Calculated properties

Crystal & Symmetry & Case & Method & Remark & Result \\
\hline
intermediate of Si-O bond cleavage by water with H3PO4 as assisting agent in the SiO2 cluster model Si(OH)3-OSi(OSiH3)3, aqueous phase & - & 3 further explicit waters, etchant at 1 mol/L, associative path; at this point: adduct & ωB97M-V/SMD//B3LYP-D4 & - & Si–O(leaving group) Wiberg bond index 0.60; IAO-derived charge of the silicon center 1.89 e; intrinsic atomic orbital (IAO) charge of the departing oxygen -1.02 e \\
otherwise H-terminated diamond (110) surface & - & reaction BH3(g) → BH2* + H* (dissociative adsorption) at two bonded surface atoms (bare C and bare C), 1.07 nm² cell & rev-vdW-DF2//r²SCAN+rVV10 & not checked against measurements & E_ads of the unreacted molecule (negative = bound) -1.48 eV; reaction energy ΔE, separated reactants → product -3.00 eV \\
thermal ALD of Rh on Rh(211) from Rh(EtCp)(chd), then NH3 & - & doses: 10 Pa for 2 s then 100 Pa for 10 s, with 5 s purges, chd: 1,3-cyclohexadiene & a mean-field microkinetic model on rev-vdW-DF2 (worse than guessing on published processes) & this model missed its lab check; every site acts as a step edge in the model; the precursor already loosens a ligand as it lands; the model has no sink for the precursor's carbon, so any that stays limits growth; no growth of Rh, with solid C favoured; that may be false, as this functional puts deposition too far uphill & net areal density of Rh atoms added per cycle at 100 °C 0.00 atoms/nm²; net areal density of Rh atoms added per cycle at 200 °C 0.00 atoms/nm² \\
nitrogen on the oxygen site near the interface of a-HfO2 on a-InGaZn4O7 & - & 6.5 Å into the amorphous InGaZn4O7 from interface 2, at a site bonded to 1 Ga + 1 In + 2 Zn & HSE06 hybrid DFT & one site in one model & net spin polarization N↑ − N↓ in charge state +3 2 μ_B; minimum bond length at the N atom (N–O bond), charge state +3 1.238 Å; IAO-based partial atomic charge on N at total charge +3 -0.15 e; maximum on-site spin moment from Hirshfeld partitioning, on N, charge state +3 1.12 μ_B \\
ZnF2(110) & - & ligand transfer F* + BBr3 → Br* + BFBr2, which hands Br to a top Zn atom (originally bonded to 5 F), 1.65 nm² cell & RPBE//r²SCAN+rVV10 & r2SCAN+rVV10 missed its lab check on barriers; a higher saddle may lie on the way; a lower path may exist & forward activation barrier starting from the adsorbed reactant 0.29 eV; TS energy relative to separated reactants 0.11 eV; Ea,rev (from the adsorbed products) 0.26 eV \\
indium on the aluminum site near the interface of a-Al2O3 on a-InGa3Zn2O8 & - & 0.0 Å into the amorphous InGa3Zn2O8 from interface 2, at a site bonded to 4 O, Fermi level at the VBM of amorphous InGa3Zn2O8, against tetragonal In and fcc Al & r2SCAN meta-GGA & one site in one model; not checked against measurements & formation energy, charge state +1 3.75 eV; formation energy, charge state 0 4.07 eV \\
HfF4(100) & - & reaction Hf* + 4 F* + N2H4(g) → Hf vacancy + HfF4(N2H4)(g) at a top Hf atom (originally bonded to 6 F), 1.52 nm² cell & ωB97M-V//r²SCAN+rVV10 & not checked against measurements & overall reaction energy per atom removed 2.57 eV \\
gaseous MnCp(CO)(CNMe) & - & name: carbonyl(cyclopentadienyl)(methyl isocyanide)manganese & ωB97X-D3(BJ) & a ground state's spin is unsure & zero-point vibrational energy 3.841 eV \\
Zr diffusion along the coincidence interface of Cu(001) with TiN(001) & - & matched at 13:9 surface cells, rotated by 33.7°, TiN strained by 1.5% and 1.5% & DFT (PBEsol) & the same calculation in r2SCAN missed its lab check; an idealized interface; may depend on the cell's width & Em(Zr_i) along [110], interstitial or interstitialcy 2.46 eV; Em(Zr_i) along [-110], interstitial or interstitialcy 2.46 eV \\
sinoite (Si2N2O) & - & interstitial gold diffusion, path: the lowest for long-range travel along one line, charge +1 & r2SCAN meta-GGA & not checked against measurements & minimum eigenvalue of ΔPij = Pij(saddle) − ⟨Pij(ground state)⟩, averaged over orientations, P being the elastic dipole tensor (positive for expansion) 0.3 eV; intermediate principal value of the saddle-point elastic dipole tensor relative to the orientation-averaged ground state (positive = expansive) 3.5 eV; ΔP_max, largest principal elastic dipole of the transition state after subtracting the orientation-averaged ground-state dipole (positive for dilatation of the crystal) 8.8 eV \\
CH3CH2I* → C2H5* + I* on Mo(110) already carrying 3.6 × 10¹⁴ PF3/cm² & - & 1.12 nm² cell & r²SCAN+rVV10//rev-vdW-DF2 & the same calculation in rev-vdW-DF2 missed its lab check on clean surfaces' barriers; any barrier to entering the layer is left out; further bonds break past the saddle & transition-state energy referenced to the vapour-phase reactant -1.66 eV \\
CoAl & Pm-3m & under a constant hydrostatic pressure of 4 GPa, in tension along [111], other stresses relaxed, stress and strain counted from the hydrostatic state & r2SCAN meta-GGA & run without spin, though a magnetic state lies lower at the highest stress & ΔH at tensile strain ε = 1% 1.3 meV atom⁻¹; ΔH at tensile strain ε = 2.5% 8.0 meV atom⁻¹; ΔH at tensile strain ε = 5% 30.0 meV atom⁻¹; ΔH at tensile strain ε = 7.5% 62.8 meV atom⁻¹; ΔH at tensile strain ε = 10% 103.8 meV atom⁻¹; ΔH at tensile strain ε = 12.5% 150.8 meV atom⁻¹ \\
β-Si3N4 & - & vacancy–hydrogen complex (Va_{Si}–H_{i}), net spin 1 μB at charge -2 and 0 μB at charge -3 & HSE06 + one-dimensional multiphonon theory & one charge is never the lowest (negative U); from an extrapolated curve; other routes probably dominate; such values missed their lab check badly, and real capture can be far faster & direct nonradiative multiphonon hole capture cross section at room temperature, initial charge state -3 1.3e-21 cm²; direct nonradiative multiphonon hole capture cross section at T = 150 K, initial charge state -3 2e-21 cm²; direct nonradiative multiphonon hole capture cross section at T = 450 K, initial charge state -3 1.5e-21 cm²; hole trapping coefficient at room temperature via direct multiphonon emission, trap charge state -3 prior to capture 1.5e-14 cm³/s; activation energy of the hole capture cross section near 300 K for charge state -3 0.00 eV \\
zircon (ZrSiO4) & - & vacancy–hydrogen complex (Va_{Zr}–H_{i}), charge -1, C1 symmetry & PBEsol at r²SCAN's lattice & - & H–O bond length at the defect 0.995 Å; H···O distance from the defect H atom to the nearest acceptor it points toward 2.022 Å; O–O bond length at the defect 1.475 Å \\
O-vacancy–2F complex near the interface of an orthorhombic Hf0.5Zr0.5O2(100) layer on amorphous Al2O3 & - & 0.7 Å into the amorphous Al2O3 from interface 1 & HSE06 hybrid DFT & one site in one model & net spin polarization N↑ − N↓ in charge state 0 0.00 μ_B \\
BN & F-43m, No. 216 & substitutional nickel impurity at the boron site (Ni_{B}), charge -1, spin 1, about Cs symmetry, nucleus: B with 4 N at 1.50 to 1.58 Å, 2.64 Å from the atom with the most spin, mean of 2 alike & PBEsol on HSE06 geometries & - & ¹¹B Fermi contact term A_iso -2.40 MHz; axial part b of the boron-11 hyperfine tensor (where A∥ = a + 2b) 1.06 MHz; ¹¹B quadrupolar coupling constant CQ -0.60 MHz; net unpaired spin inside the atomic Voronoi polyhedron -0.001 electrons \\
bare tetragonal SrTiO3(001), TiO2-ended & - & ordered monolayer of the sulfonic acid C12H26O3S (R-SO3H → RSO3* + H*, R = dodecyl, H* on a surface anion) & rev-vdW-DF2 & not checked against measurements; a small difference, which magnifies errors & differential reaction energy per molecule from 2.20 to 3.30 molecules/nm² (negative = favorable) -4.0 eV; differential reaction energy per molecule from 3.30 to 4.95 molecules/nm² (negative = favorable) -1.6 eV \\
In-Ga-Zn oxide (amorphous, 4:2:3 metal atomic ratio) & - & In atom (neighbours O at 2.11, 2.11, 2.19 and 2.29 Å; nearest metal Zn at 3.28 Å; 2.32 Å from the defect) with the most spin in its sphere at an O vacancy holding one H (charge 0; as H on metal; the missing O was bonded to 3 In; nearest metals In at 2.1 Å, In at 2.2 Å, In at 2.3 Å, Ga at 3.0 Å and Zn at 3.4 Å) & HSE06 on r²SCAN geometries & a learned potential made the glass; it may ionize in a larger cell; this form is never the stable one in HSE06 & integrated s spin density within the atom's PAW sphere 0.214 electrons; p-orbital spin population in the atom's PAW sphere 0.047 electrons; d-orbital spin population in the atom's PAW sphere 0.003 electrons \\
In-Ga-Zn oxide (amorphous, 2:1:2 metal atomic ratio) & - & Zn atom (with a share of the trapped electrons; neighbours O at 1.94, 1.99 and 2.09 Å; nearest metal Ga at 2.45 Å; 1.84 Å from the defect) at an O vacancy (charge 0; the missing O was bonded to 1 In, 1 Ga and 1 Zn; nearest metals Ga at 1.7 Å, Zn at 1.8 Å, Zn at 2.6 Å, In at 2.9 Å and Ga at 3.7 Å) & HSE06 ΔSCF on r²SCAN geometries & not checked against measurements; a learned potential made the glass & Zn 2p XPS binding energy shift vs. the mean over Zn atoms in the defect-free film -0.31 eV \\
gas-phase protolysis MoCp2Cl2 + HI → MoCp2ClI + HCl & - & - & ωB97X-D3(BJ) & - & ΔrS(298 K, 1 bar) -4.6 J/(mol K); ΔZPE of reaction 2.5 kJ/mol \\
Ga2O3 (amorphous) & - & O atom (neighbours Ga at 1.85 Å (which has 5 O), Ga at 1.89 Å (5 O), Ga at 1.97 Å (4 O); 2.64 Å from the defect) at interstitial H (charge -1; as H on metal; nearest metals Ga at 1.6 Å, Ga at 2.5 Å, Ga at 3.0 Å, Ga at 3.2 Å and Ga at 3.3 Å) & HSE06 on r²SCAN geometries & such values missed their lab check; a learned potential made the glass; usually not the lowest form at this charge; includes a lasting rearrangement of the glass & ¹⁷O C_Q 5.25 MHz; asymmetry parameter η of the electric field gradient tensor 0.04 \\
clean (110) surface of GaAs & - & N atom (bonded to 2 C and Si, and to Ga of the surface) of intact adsorbed SiH(NMe2)3, coverage 0.74 per nm² & PBEsol ΔSCF on r²SCAN+rVV10 geometries & its lab check passed, but had no case like this & EB(N 1s) (adsorbate-free surface E_vac = 0, calibrated to one experimental line) 404.42 eV \\
lone Cl atom on free-standing monolayer h-BN with one B vacancy whose 3 bordering atoms are exchanged for O & - & - & RPBE-D3(0) on r²SCAN+rVV10 geometries & r2SCAN+rVV10 missed the one such barrier measured; bonds of the sheet break open; partly strain, at r2SCAN+rVV10's lattice constant & energy of the penetration transition state with respect to the isolated atom 2.78 eV; saddle-point energy for passage through the sheet, referenced to ½ Cl2 4.08 eV; energy relative to an adatom on the pristine sheet, at the transition state for passing through 3.39 eV \\
α-quartz SiO2 & - & zirconium–oxygen complex (Zr_{Si}–O_{i}), net spin 1 μB at charge -1 and 0 μB at charge -2, in a metastable form at charge -1 & HISS & - & configuration coordinate displacement ΔQ for the -1/-2 transition 3.52 amu^½ Å; largest shift in atomic position between the relaxed -1 and -2 charge states 0.43 Å \\